{"compound": "ScFe3Pt3P4", "space_group": "Amm2", "system": "spin-unpolarized", "method": "r²SCAN", "DOS near E_F (about ±0.4 eV) [states/eV per atom]": 0.540}
{"compound": "Ru3RhAl4", "space_group": "P4/mmm", "system": "P4/mmm order with 50% unlike pairs", "method": "LAK", "remark": "doubtful", "DOS near E_F (about ±0.4 eV) [states/eV per atom]": 0.516}
{"compound": "ordered CaMg1.75Zn0.25", "space_group": "Amm2", "system": "+2% (001) biaxial strain", "method": "LDA", "DOS near E_F (about ±0.4 eV) [states/eV per atom]": 0.664, "mean in-plane normal stress in the tension-positive convention [GPa]": 1.419}
{"compound": "Ta6HfC7", "space_group": "Immm", "method": "LDA", "DOS near E_F (about ±0.4 eV) [states/eV per atom]": 0.302}
{"compound": "MnVO4", "space_group": "Pmn21", "system": "+6.75% shear, axes [100] and [001]", "method": "GGA-PBE", "DOS near E_F (about ±0.4 eV) [states/eV per atom]": 0.336, "spin polarization ratio near the Fermi energy [%]": 67.15, "maximum local spin moment [μB]": 2.463, "strain energy E_s [meV atom⁻¹]": 7.650, "shear stress [GPa]": 3.722}
{"compound": "CoAg", "space_group": "P-6m2", "system": "ferromagnetic order", "method": "GGA-PBEsol", "DOS near E_F (about ±0.4 eV) [states/eV per atom]": 1.142, "spin polarization ratio near the Fermi energy [%]": -73.47, "maximum local spin moment [μB]": 1.777}
{"compound": "BiPd", "space_group": "Cmc21", "method": "PW91", "DOS near E_F (about ±0.4 eV) [states/eV per atom]": 0.471}
{"compound": "cubic dititanium carbide", "system": "+0.5% (001) biaxial strain", "method": "GGA-PBEsol", "DOS near E_F (about ±0.4 eV) [states/eV per atom]": 0.528, "strain energy E_s [meV atom⁻¹]": 0.378, "mean in-plane normal stress in the tension-positive convention [GPa]": 1.012}
{"compound": "Sn8C7Ge", "space_group": "P3m1", "system": "+0.8% (0001) biaxial strain", "method": "GGA-PBE", "DOS near E_F (about ±0.4 eV) [states/eV per atom]": 0.126}
{"compound": "molybdenum ditelluride", "space_group": "P21/m", "system": "[010] axis strained uniaxially by -1%", "method": "r2SCAN+D3(BJ)", "DOS near E_F (about ±0.4 eV) [states/eV per atom]": 0.300, "strain energy E_s [meV atom⁻¹]": 0.525, "stress along the uniaxial loading direction (positive for tension) [GPa]": -0.702}
{"compound": "TaReTe4", "space_group": "P-3m1", "system": "under 6 GPa pressure", "method": "SCAN", "DOS near E_F (about ±0.4 eV) [states/eV per atom]": 0.715}
{"compound": "Ge3Si2C7", "space_group": "Cm", "method": "r²SCAN", "DOS near E_F (about ±0.4 eV) [states/eV per atom]": 0.158}